First-principles data

Within evGW@r2SCAN, MgCd3STe3 (Pm) is found to have a calculated bandgap of 1.60 eV.

Within PBEsol+DMFT, NbSi2C3 (P63mc) is found to have a calculated bandgap of 0.00 eV.

Within BEEF-vdW, Sr2Bi3 (C2/m) is found to have a calculated bandgap of 0.00 eV.

Pb5ZnS3Se3 (R3) was studied in r2SCAN+rVV10+SOC, where its calculated bandgap equals 0.52 eV.

Within hybrid DFT (HSE06), ZrCuSn (P63mc) is found to have a calculated bandgap of 0.00 eV.

Within r2SCAN-L, BaPt4Cd (F-43m) ((001) plane strained biaxially by +2%) is found to have a calculated bandgap of 0.00 eV.

Within hybrid DFT (HSE06), MnCo2S4 (P-1) (remark: not the ground state) is found to have a calculated bandgap of 0.00 eV.

Within r2SCAN+rVV10, Cd3Zn4S7 (R3m) is found to have a calculated bandgap of 1.79 eV.